First-principles data

tetragonal Ni2HfSi2 in No. 139, germanium at the nickel position, 1 of 10 replaced / r2SCAN meta-GGA / substitution energy 2.5 eV